First-principles data

Q: What does HISS give for In on Hf's site near the interface of amorphous HfO2 on amorphous In3GaZn2O8 (5.7 Å into the amorphous HfO2 from interface 1, at a site bonded to 6 O) (remark: one site in one model; the glass itself may hold the carrier; the same calculation in HSE06 missed its lab check)?
A: The (0/-1) charge transition level above the a-In3GaZn2O8 VBM is 0.24 eV.